Calculations on the etch step (*O)3Si(OH) + H2O(g) → (*O)2Si(OH)2 + *OH (H2O breaking the Si-O back bond, with a neighbouring group of the surface as the proton's relay) on α-cristobalite SiO2(101) with 4.9 NH2 per nm² (1.63 nm² cell) with r2SCAN+rVV10 (remark: the surface is metastable, as it has a lower form) yield a ZPE correction to E_a (adsorbed state → TS) of -0.08 eV, a ZPE correction to the transition-state energy relative to the separated reactants of 0.03 eV, a ΔZPE for reactant adsorption of 0.12 eV and a ZPE(product) − ZPE(separated reactants) of 0.08 eV.
With r2SCAN+rVV10, we obtain for the etch step (*Si)2(*SiBr)SiBr + H2O(g) → (*Si)2SiBr(OH) + *SiHBr (H2O breaking the Si-Si dimer bond) on Br-terminated Si(100)-(2×1) (one Br per dimer atom) (simulation cell of 1.18 nm²) a ZPE correction to E_a (adsorbed state → TS) of -0.11 eV and a ΔZPE for reactant adsorption of 0.05 eV.
Calculations on the reaction N-Ta(NtBu)(NEt2)2* + N2H4 → N-Ta(NtBu)(NEt2)(NHNH2)* + HNEt2 (co-reactant's ligand exchange; following N-H* + Ta(NtBu)(NEt2)3 → N-Ta(NtBu)(NEt2)2* + HNEt2; the grafted Ta is bonded to one NH of the surface) on β-Si3N4(0001) surface with 6.0 NH2/nm² and 6.0 NH/nm² (in-plane supercell area of 1.50 nm²) with r2SCAN+rVV10 yield a ΔZPE (adsorbed reactants → transition state) of -0.09 eV, a zero-point energy correction to the transition-state energy relative to the separated reactants of -0.04 eV, a zero-point correction to the adsorption energy of the unreacted molecule of 0.05 eV and a ΔZPE (separated reactants → separated products) of 0.04 eV.
Calculations on the etch step (*Ge)2(*GeH)Ge(SH) + HCl(g) → (*Ge)2(*GeH)GeCl + H2S(g) (HCl replacing SH) on Ge(100)-2×1 with each dimer capped by one SH and one H and all SH aligned along one side of the row (Ge centre, initial d(Ge–S) = 2.27 Å, d(Ge–Ge) = 2.45, 2.46, 2.51 Å, breaking the bond initially 2.27 Å long, 1.28 nm² cell) with r2SCAN+rVV10 yield a ZPE correction to E_a (adsorbed state → TS) of 0.00 eV, a ZPE correction to the transition-state energy relative to the separated reactants of 0.05 eV, a ΔZPE for reactant adsorption of 0.05 eV and a ΔZPE of reaction (isolated reactants to isolated products) of 0.00 eV.